Formula & Space group & Case & Functional & Remark & Result \\
\hline
Hf$_{2}$Mn$_{3}$Ir & #166 & - & SevenNet-0 (machine-learned potential) & not the ground state; doubtful: it relaxed to a cell whose proportions differ from the given one's by over 8%; without LO-TO splitting & highest zone-center phonon 308 cm-1 \\
ZrRuI$_{6}$ & #157 & - & TM & doubtful & hole mass (harmonic mean over directions) 7.579 m_e \\
BaMgOPo & #186 & - & HSE06 & - & lattice constant a 4.449 Å; lattice constant c 13.29 Å; density 5.635 g/cm³; mean distance to the nearest neighbour 2.328 Å; shortest distance from O to its first shell of neighbours 1.891 Å; longest distance from O to its first shell of neighbours 1.891 Å \\
tetragonal SrWO$_{4}$ & - & - & GGA-PBEsol & - & volume 14.4 Å³/atom \\
RuCu$_{8}$ & #139 & - & PET-OMat-S (machine-learned potential) & - & elastic constant C44 86.31 GPa; Poisson's ratio (Hill average) 0.355; longitudinal speed of sound in a polycrystal 4.870 km/s; transverse speed of sound in a polycrystal 2.310 km/s; elastic Debye temperature 336.6 K \\
LiCdAlS$_{3}$ & #8 & - & r²SCAN & - & lowest optical phonon at the zone centre (negative if imaginary) 72.75 cm⁻¹ \\
K$_{5}$CuO$_{4}$ & #12 & - & MACE-MPA-0 (machine-learned potential) & without LO-TO splitting & highest zone-center phonon 447 cm-1 \\
Ti$_{4}$Si$_{3}$Pt & #65 & - & r²SCAN & - & density of states within about 0.2 eV of the Fermi level 0.567 states/eV per atom \\
MgAg2Al2 & C2/m & +3.6% biaxial strain in the (001) plane & GGA-PBEsol & - & lowest optical phonon at the zone centre (negative if imaginary) 67.92 cm⁻¹ \\
VPd & #51 & - & r²SCAN & - & volume 14.0 Å³/atom \\
CaMgPt2Al & I-4m2 & - & r²SCAN & without LO-TO splitting & highest zone-center phonon 338 cm-1 \\
BaScNi$_{2}$Si$_{2}$ & #99 & - & rev-vdW-DF2 & - & formation energy -0.55 eV/atom \\